With transition-state theory on r2SCAN+rVV10, we obtain for the reaction O-AlEt2* + H2O2 → O-AlEt(OOH)* + C2H6 (co-reactant's ligand exchange; following O-H* + AlEt3 → O-AlEt2* + C2H6; the grafted Al is bonded to one O and one OH of the surface) on α-cristobalite SiO2(101) with 4.9 single silanols per nm² (1.63 nm² cell) (remark: this method missed its lab check on barriers) a log10(r/s⁻¹) per free site from the gas at 1 Torr and 200 °C of 4.0, a log10(r/s⁻¹) per free site from the gas at 1 Torr and 300 °C of 3.4, a log10(r/s⁻¹) per free site from the gas at 1 Torr and 400 °C of 3.0, a common logarithm of the rate coefficient in s⁻¹ for reaction from the adsorbed state at T = 100 °C of 5.4, a common logarithm of the rate coefficient in s⁻¹ for reaction from the adsorbed state at T = 200 °C of 6.9 and a common logarithm of the rate coefficient in s⁻¹ for reaction from the adsorbed state at T = 300 °C of 7.9.